r2SCAN predicts that orthorhombic AgCuSn in Immm has a ⟨q_Bader⟩(Cu) of -0.04 e, a ⟨q_Bader⟩(Ag) of -0.18 e and a ⟨q_Bader⟩(Sn) of 0.22 e. r²SCAN+rVV10 gives hexagonal CrSe4V in P-6m2 an elastic shear modulus of 23.7 GPa, a Young's modulus of 59.4 GPa, a Poisson's ratio σ of 0.26, a ρ of 5.67 g/cm³, a bulk modulus (K) of 32.8 GPa and an elastic anisotropy index Aᵁ of 3.7. r²SCAN+SOC gives cubic AgSc5Se8 in F-43m a valence-band spin-orbit splitting Δ_SO of 0.24 eV, a hole-band spin splitting of 0.00 meV and a conduction-band spin splitting of 0.00 meV. r²SCAN+U gives monoclinic AsCNa3NiO7 in P21/m a m_e* (DOS) of 1.6 m_0, a N_C (300 K) of 5.2e+19 per cm³, an energy difference from the first conduction band to the next with the same spin of 0.02 eV, a hole eff. mass of 18 m_0, a m_dh* of 8.5 m_0 and a VB effective density of states at room temperature of 6.2e+20 per cm³. r2SCAN gives tetragonal Ge3PtSr2Zn4 in P-4m2 an Im ε_inter at ħω = 3 eV of 15 and an Im ε_inter at ħω = 5 eV of 7.0. r2SCAN gives tetragonal BaMg3Y2 in P4/mmm an optical absorption per unit volume of a small spherical particle in water between 400 and 700 nm of 25 μm²/μm³ and an optical absorption per unit volume of a small spherical particle in water between 700 and 1350 nm of 7.3 μm²/μm³. r2SCAN gives tetragonal In4La5Zn in P4/mmm a spontaneous magnetization of 0.00 T and a spin polarization ratio at the Fermi level of -3 %. r2SCAN predicts that tetragonal InMg3Pd4 in I4/mmm has an optical absorption per unit volume of a small spherical particle in water between 400 and 700 nm of 37 μm²/μm³ and an optical absorption per unit volume of a small spherical particle in water between 700 and 1350 nm of 2.3 μm²/μm³. r²SCAN+rVV10 shifted to the HSE06 gap predicts that orthorhombic SSeSi in Ima2 has a static index of refraction (electronic only) of 2.16, a high-frequency dielectric constant of 4.68, a n at 589 nm of 2.24, a double refraction at long wavelengths of 0.210, an optical anisotropy Δn (589 nm) of 0.231 and a V-number of 22. r2SCAN gives tetragonal AuMgSc2 in P4/mmm a Sc 3d PDOS at E_F (states/eV/Sc atom) of 0.35 and an Au 5d PDOS at E_F (states/eV/Au atom) of 0.065. r2SCAN predicts that the 119Sn Mössbauer effect in hexagonal Al3MnSc3Sn2 in P-62m has a Sn IS vs. CaSnO3 or SnO2 of 1.74 mm/s, a quadrupolar splitting for Sn of 0.77 mm/s, an electric field gradient V_zz at Sn of -9.25 ×10²¹ V/m² and a η_Q(Sn) of 0.00. r²SCAN shifted to the HSE06 gap+SOC predicts that monoclinic CaI6Mg2 in C2/m has a RI at 589 nm (vibration direction 32° from a) of 2.05, a refractive index at 589 nm for light polarized along b of 2.09 and an index of refraction at 589 nm for light polarized 47° from the c-axis of 2.09. r2SCAN gives tetragonal Au4Ca2InZn3 in P-4m2 an E_form of -0.53 eV atom⁻¹. r2SCAN predicts that monoclinic Cr3Cu2S8Ta in Pm has an avg. Bader vol. (Cu) of 13.6 Å³, an avg. Bader vol. (Cr) of 9.4 Å³, an avg. Bader vol. (Ta) of 12.1 Å³ and an avg. Bader vol. (S) of 22.9 Å³. r2SCAN gives rhombohedral Pt9Sc2Sr in R-3m an electric field gradient V_zz at Sr of 7.95 ×10²¹ V/m², a η_Q(Sr) of 0.00, a Sr quadrupolar coupling constant C_Q (absolute value) of 58.6 MHz, a max. NQR freq. (Sr) of 9.77 MHz, an electric field gradient V_zz at Sc of 0.24 ×10²¹ V/m² and a η_Q(Sc) of 0.00. r²SCAN+rVV10 gives BaSrSb in F-43m a volume of 42.8 A^3/atom.